Simulation summary

trigonal Al₂Ga₃InN₆ in P3m1 / PBE+D3 / calculated smallest direct gap 1.068 eV